{"formula": "Si(001)-(2×1):H surface, apart from the reacting sites", "case": "reaction Si2Cl6(g) → SiCl3* + SiCl3* (dissociative adsorption) at the two atoms of one dimer (bare Si and bare Si), 2.36 nm² cell", "xc": "r²SCAN+rVV10", "newly formed Si–Si bond length in the product (shorter of two) [Å]": 2.34, "maximum length of the two newly formed Si-Si bonds in the product state [Å]": 2.34}
{"formula": "2×1 reconstruction of the Si0.5Ge0.5 (100) surface terminated with one hydrogen per dimerized atom", "case": "reaction Si-H* + SiH3Me → Si-SiH2Me* + H2 (SiH3Me = methylsilane), 1.22 nm² cell", "xc": "r²SCAN+rVV10", "remark": "one random arrangement of the alloy; other bonds change too", "length of the new Si-Si bond in the product [Å]": 2.34}
{"formula": "otherwise H-capped (0001) surface of the 4H polytype of SiC", "case": "reaction SiH3* + H* → SiH2* + H2(g) (elimination from an adsorbed fragment; the group's H leaves with the other site's H, and its Si atom bonds to that site) at two neighbouring top atoms (Si-SiH3 and Si-H), 0.98 nm² cell", "xc": "r²SCAN+rVV10", "length of the new Si-Si bond in the product [Å]": 2.45}
{"formula": "clean Si(001)-2x1, one Ga in the nearest non-bonded like site of the top layer", "case": "reaction SiH3CH3(g) → SiH2CH3* + H* (dissociative adsorption) at the two atoms of one dimer (bare Si and bare Si), 2.36 nm² cell", "xc": "r²SCAN+rVV10", "d_Si-Si (new bond, final state) [Å]": 2.34, "H-Si bond length of the newly formed bond in the product [Å]": 1.49}
{"formula": "clean Si(001)-2x1, one P in the nearest non-bonded like site of the top layer", "case": "reaction SiH3CH3(g) → SiH2CH3* + H* (dissociative adsorption) at the two atoms of one dimer (bare Si and bare Si), 2.36 nm² cell", "xc": "r²SCAN+rVV10", "d_Si-Si (new bond, final state) [Å]": 2.34, "H-Si bond length of the newly formed bond in the product [Å]": 1.49}
{"formula": "clean Si(001)-2x1, one As in the nearest non-bonded like site of the top layer", "case": "reaction SiH2Cl2(g) → SiHCl2* + H* (dissociative adsorption) at the two atoms of one dimer (bare Si and bare Si), 2.36 nm² cell", "xc": "r²SCAN+rVV10", "d_Si-Si (new bond, final state) [Å]": 2.33, "H-Si bond length of the newly formed bond in the product [Å]": 1.49}
{"formula": "clean Si0.25Ge0.75(001)-(2×1) surface", "case": "reaction SiH3CH3(g) → SiH2CH3* + H* (dissociative adsorption) at the two atoms of one dimer (bare Si and bare Si), 2.51 nm² cell", "xc": "r²SCAN+rVV10", "remark": "one random arrangement of the alloy", "d_Si-Si (new bond, final state) [Å]": 2.34, "H-Si bond length of the newly formed bond in the product [Å]": 1.49}
{"formula": "otherwise H-covered Si0.75Ge0.25(001)-2×1", "case": "reaction SiH2Cl2(g) → SiH2Cl* + Cl* (dissociative adsorption) at the two atoms of one dimer (bare Si and bare Si), 2.41 nm² cell", "xc": "r²SCAN+rVV10", "remark": "one random arrangement of the alloy", "d_Si-Si (new bond, final state) [Å]": 2.33, "Cl-Si bond length of the newly formed bond in the product [Å]": 2.09}
{"formula": "H-precovered Si(001)-(2×1), reaction site excepted, with one Sn atom in the subsurface directly under the site", "case": "reaction SiH2Cl2(g) → SiH2Cl* + Cl* (dissociative adsorption) at the two atoms of one dimer (bare Si and bare Si), 2.36 nm² cell", "xc": "r²SCAN+rVV10", "d_Si-Si (new bond, final state) [Å]": 2.33, "Cl-Si bond length of the newly formed bond in the product [Å]": 2.09}
{"formula": "clean Si(001)-2×1, with one Sb atom in the nearest like top site that isn't bonded to the site", "case": "reaction SiH3CH3(g) → SiH2CH3* + H* (dissociative adsorption) at the two atoms of one dimer (bare Si and bare Si), 2.36 nm² cell", "xc": "r²SCAN+rVV10", "d_Si-Si (new bond, final state) [Å]": 2.34, "H-Si bond length of the newly formed bond in the product [Å]": 1.49}